Crystal & Symmetry & Method & Density [g/cm³] & Energy above competing phases [meV/atom] & Cohesive energy [eV/atom] & States at Fermi level [per eV per atom] \\
\hline
Bi4Co6O19 & I23 & r²SCAN & 7.94 & 44 & 4.27 & 0.30 \\